CsCeIO6 (space group P312)
functional: r2SCAN+rVV10
enthalpy of formation: -1.72 eV/atom

triclinic ScSiO₂(PO₄) (space group P1)
functional: PBE0
enthalpy of formation: -2.90 eV/atom